Calculated properties

## trigonal CuScS$_{2}$ (P3m1)
TASK results
theoretical excess of the least direct gap over the band gap in TASK: 0.60 eV

## Pm-3m NbIr3(111) on P-3m1 HfS2(0001)
r²SCAN+rVV10 results
shortest distance across: 2.31 Å
interface dipole: 0.109 eV

## RuAl(110)/Sn-terminated Zr$_{2}$SnC(0001) (211 MAX structure) interface
r²SCAN+rVV10 results
work of separation: 3.23 J/m²
work of adhesion (at most twice the metal's surface energy): 3.23 J/m²
contact angle: 78.8 degrees
spacing: 2.33 Å

## PdSe$_{2}$/PtS$_{2}$ van der Waals heterostructure
r²SCAN+rVV10 with HSE06 band edges results
electron barrier from the lower sheet into the upper: 0.452 eV

## P63/mmc Ru(0001) on Fm-3m Pd(111), fit 2
r²SCAN+rVV10 results
work of separation: 4.42 J/m²
shortest distance across: 2.46 Å
contact potential: -0.277 eV

## Al(100) grown on SrTa$_{4}$O$_{11}$(10$\bar{1}$2)
r²SCAN+rVV10 results
remark: this method failed a lab check: work of separation
work of separation: 1.17 J/m²

## LaN(100) grown on Sb$_{2}$S$_{3}$(100)
r²SCAN+rVV10 with HSE06 band edges results
valence offset (film less substrate): 1.20 eV
conduction offset (film less substrate): 0.0607 eV

## Ir$_{2}$P(111) grown on Rh$_{2}$P(111)
r²SCAN+rVV10 results
work of separation: 4.54 J/m²
shortest distance across: 2.38 Å
contact potential: 0.328 eV

## SnO monolayer in contact with W(110)
r²SCAN+rVV10 with HSE06 band edges results
remark: the sheet didn't stay whole; this method failed a lab check: a barrier's change between two contacts, against spectra
electron barrier: 1.79 eV
hole barrier: 2.20 eV

## HfS$_{3}$(001) grown on Li$_{3}$Sb(110)
r²SCAN+rVV10 results
work of separation: 0.575 J/m²
shortest distance across: 2.42 Å
interface dipole: 0.438 eV

## cubic GaN(100) grown on Cu$_{2}$CdGeTe$_{4}$(001)
r²SCAN+rVV10 with HSE06 band edges results
valence offset (film less substrate): -2.43 eV
conduction offset (film less substrate): 0.0506 eV

## Y(0001)/HfC(001) (rock salt structure) interface
r²SCAN+rVV10 results
work of separation: 2.66 J/m²
work of adhesion (at most twice the metal's surface energy): 2.42 J/m²
contact angle: 0 degrees
spacing: 2.35 Å

## Ag(111) grown on MgNb$_{2}$O$_{6}$(010), fit 3
r²SCAN+rVV10 results
shortest distance across: 2.43 Å
interface dipole: -0.0488 eV

## VZn/a-Al$_{2}$O$_{3}$
r²SCAN with HSE06 band edges results
remark: a learned potential made the glass; doubtful
hole barrier: 4.50 eV

## Nb$_{3}$Ge(100) grown on InPO$_{4}$(011)
r²SCAN+rVV10 results
remark: this method failed a lab check: work of separation
work of separation: 2.39 J/m²

## Pm-3m Ca3PN(110) on I-42d CuInS2(110)
r²SCAN+rVV10 results
work of separation: 1.21 J/m²
shortest distance across: 2.13 Å
interface dipole: -3.33 eV